Computed values

gas-phase dissociative ionization e⁻ + HfMe3 → HfMe2⁺ + CH3 + 2 e⁻
functional: B2GP-PLYP-D3(BJ)//ωB97X-D3(BJ)
remark: not checked against measurements
thermochemical threshold energy at 0 K: 9.38 eV